First-principles data

C<sub>10</sub>H<sub>15</sub>Br<sub>2</sub>N<sub>3</sub>Zn (space group P-1); r2SCAN+rVV10; m*<sub>DOS</sub> (electrons) 3.7 m_e; effective density of states in the conduction band at 300 K 1.7e+20 cm^-3; E<sub>CB2</sub> − E<sub>CB1</sub> 0.18 eV; effective mass of a hole (m*<sub>h</sub>) 4.9 m_e; hole density-of-states effective mass 5.8 m_e; valence-band effective DOS at 300 K 3.5e+20 cm^-3
Ti<sub>2</sub>VAl (space group Fm-3m); r2SCAN with spin–orbit coupling; μ<sub>orb</sub> of Ti (spins ∥ a) -0.003 μB; μ<sub>orb</sub> of V (spins ∥ a) -0.021 μB